Simulation summary

O-covered Mo(110) (0.50 ML, threefold sites, 2×1), surface Mo atom (bonded to O and 10 Mo, and to S of the adsorbate; 1.1 Å below the adsorbate-free surface's top heavy atom) beside reacted EtSH (split into C2H5S (on Mo) and H (on Mo)), coverage = 0.89/nm2; PBEsol ΔSCF on r2SCAN+rVV10 geometries (remark: its lab check passed, but had no case like this; other products may be lower); Mo 3d5/2 core-electron binding energy (CEBE) from E$_F$ on a scale anchored to one measured line 228.05 eV; molybdenum 3d5/2 core-electron binding energy shift (ΔCEBE) from the same level in the substrate 0.16 eV